transition-state theory on r²SCAN+rVV10 predicts that TiCl4 adsorbed on a full inhibitor layer of acetic acid (bound by AcOH + OH* → C2H3O2* + H2O; 3.4 per nm²), less one molecule per cell, on a-SiO₂ slab with 4.1 surface OH per nm² (10 Pa gas pressure, 1.45 nm² cell) (remark: not checked against measurements; one patch of a glass that a learned potential made; the slab has a lower form; with estimated vibrations) has a log10 of the equilibrium site occupancy (fraction of sites) by the intact molecule at 250 °C, neglecting reactions of -4.2.

transition-state theory on rev-vdW-DF2//r²SCAN+rVV10 gives MoCl5 adsorbed on a full inhibitor layer of ethanethiol (bound by EtSH → C2H5S* + ½ H2; 6.1 per nm²) on W(110) (clean surface) (10 Pa gas pressure, 1.48 nm² cell) (remark: not checked against measurements; each molecule is taken to wait as the bound ion; the adsorbed precursor is ionized, so this holds only at about one per cell; with estimated vibrations) a log10 of the equilibrium site occupancy (fraction of sites) by the intact molecule at 400 °C, neglecting reactions of -3.5.

transition-state theory on optB88-vdW//r²SCAN+rVV10 gives MoO2Cl2 adsorbed on a full inhibitor layer of acetylacetone (enol) (bound by Hacac + NH2* → C5H7O2* + NH3; 3.4 per nm²), less one molecule per cell, on non-crystalline Si₃N₄ with 4.3 surface NH₂ and 4.3 surface NH per square nanometer (10 Pa gas pressure, 1.16 nm² cell) (remark: not checked against measurements; one patch of a glass that a learned potential made; the slab has a lower form; with estimated vibrations) a log10 of the equilibrium site occupancy (fraction of sites) by the intact molecule at 400 °C, neglecting reactions of -6.4.

transition-state theory on optB88-vdW//r²SCAN+rVV10 gives tricarbonyl(2,3-dimethylbutadiene)ruthenium adsorbed on a full inhibitor layer of butanal (bound by butanal → C4H7O* + ½ H2; 3.8 per nm²), less one molecule per cell, on Ru(0001) (clean surface) (10 Pa gas pressure, 1.57 nm² cell) (remark: not checked against measurements; it binds more strongly between the inhibitors; with estimated vibrations) a log10 of the equilibrium site occupancy (fraction of sites) by the intact molecule at 250 °C, neglecting reactions of -9.2.

transition-state theory on HSE06-D3(BJ)//r²SCAN+rVV10 predicts that MoO2Cl2 adsorbed on a full inhibitor layer of ethanol (bound by EtOH + OH* → C2H5O* + H2O; 5.9 per nm²) on a-HfO₂ slab with 6.7 surface OH per nm² (10 Pa gas pressure, 1.19 nm² cell) (remark: not checked against measurements; one patch of a glass that a learned potential made; with estimated vibrations) has a log10 of the equilibrium site occupancy (fraction of sites) by the intact molecule at 400 °C, neglecting reactions of -7.9.

transition-state theory on rev-vdW-DF2//r²SCAN+rVV10 gives tricarbonyl(cycloheptatriene)molybdenum adsorbed on a full inhibitor layer of ethanol (bound by EtOH + OH* → C2H5O* + H2O; 5.4 per nm²) on a-Al₂O₃ slab with 7.2 surface OH per nm² (10 Pa gas pressure, 1.11 nm² cell) (remark: not checked against measurements; one patch of a glass that a learned potential made; the slab has a lower form; with estimated vibrations) a log10 of the equilibrium site occupancy (fraction of sites) by the intact molecule at 250 °C, neglecting reactions of -9.5.

transition-state theory on optB88-vdW//r²SCAN+rVV10 predicts that tricarbonyl(trimethylenemethane)ruthenium adsorbed on a full inhibitor layer of hexafluoroacetylacetone (enol) (bound by Hhfac → C5HO2F6* + ½ H2; 2.8 per nm²), less one molecule per cell, on bare (100) face of TiN (10 Pa gas pressure, 1.78 nm² cell) (remark: not checked against measurements; its electronic state is in doubt; with estimated vibrations) has a log10 of the equilibrium site occupancy (fraction of sites) by the intact molecule at 250 °C, neglecting reactions of -6.7.